Calculated properties

C7 Si1 Sn2 [Cm] by r2SCAN meta-GGA -> average distance from the C site to its 4 nearest neighbors 1.850 angstrom
C4 Ge1 Sn5 [Cm] by r2SCAN meta-GGA -> average distance from the C site to its 4 nearest neighbors 2.191 angstrom